First-principles data

ScHfMo4 (space group F-43m) by r²SCAN -> L* (CIELAB colour) 85, a* -3, colour coordinate b* 3, C*ab 5
FePd2Ag (space group P4/mmm) by r²SCAN -> L* (CIELAB colour) 81, a* -2, colour coordinate b* -3, C*ab 3
Ta10Al6B (space group #162) by r²SCAN -> L* (CIELAB colour) 79, a* 2, colour coordinate b* 3, C*ab 3
La4AgGa3 (space group P4/mmm) by r²SCAN -> L* (CIELAB colour) 81, a* -1, colour coordinate b* 1, C*ab 2
MoNi2Si2 (space group #127) by r²SCAN -> L* (CIELAB colour) 75, a* -3, colour coordinate b* -6, C*ab 6
La3AuN (space group #127) by r2SCAN+rVV10 -> L* (CIELAB colour) 77, a* -1, colour coordinate b* 8, C*ab 9
FeNiPt2 (space group #123) by r²SCAN -> L* (CIELAB colour) 84, a* 1, colour coordinate b* -4, C*ab 4
MgPd7As2Te2 (space group #139) by r²SCAN -> L* (CIELAB colour) 86, a* -1, colour coordinate b* 5, C*ab 5